[HSE06 ΔSCF] Si(111) with an overlayer of SiO2, Si atom (bonded to 3 O at 1.62 to 1.66 Å and 1 Si at 2.55 Å; 1.4 Å from the defect's centre; 5.1 Å into the amorphous SiO2 from the interface) at an O vacancy (charge 0; 3.8 Å into the amorphous SiO2 from the interface) in a stack (remark: atoms' shifts narrowly missed their lab check; one small model of the interface; the frozen core made Si's shifts 12% too large in test molecules; includes this model's interface dipole): Si 2p BE shift (zero at the mean line inside defect-free Si) = 3.37 eV
[r²SCAN ΔSCF] silicon (Si), interstitial Na, charge +1, atom: Si with 4 Si at 2.32 to 2.44 Å and 1 Na at 2.50 Å, 2.5 Å from the defect (remark: such values missed their lab check; one k-point can split like atoms by about 0.3 eV; the frozen core may make Si's shifts 10 to 20% too large): change in silicon 2p binding energy from its perfect-crystal value = 0.50 eV, initial-state Si 2p binding-energy shift with respect to the pristine crystal = 0.56 eV, ΔEB(Si 2p) due to final-state effects (vs. the pristine host) = -0.06 eV
[HSE06 ΔSCF] 4H-SiC with SiO2 films on its polar faces, Si atom (bonded to 1 H at 1.48 Å and 3 C at 1.86 to 1.88 Å; bonded to the added H; 0.9 Å into the 4H-SiC from the interface at the Si face (0001) of 4H-SiC) at interstitial H (charge 0; spin moment 1 μB; 0.6 Å into the amorphous SiO2 from the interface at the Si face (0001) of 4H-SiC) in a stack (remark: atoms' shifts narrowly missed their lab check; one small model of the interface; the mean of any spin-split line; the frozen core made Si's shifts 12% too large in test molecules): Si 2p binding energy shift with respect to the same atom without the defect = -0.24 eV